Computed values

O_i near the amorphous SiO2/amorphous InGaZnO4 interface, model 2, host a-SiO2, depth from interface 2: 1.9 Å, bonded neighbors: 1 O at q = +1, 1 In and 1 Si at q = -2 | HSE06 (remark: one site in one model; a metastable level; includes a wider rearrangement of the stack; the defect moves or rebonds away from this site; not converged with the cell's size; this method missed its lab check) | thermodynamic charge-state transition energy (-1/-2) measured from the valence band top of amorphous SiO2 1.96 eV | trap depth below the conduction band of amorphous SiO2, -1/-2 transition 5.51 eV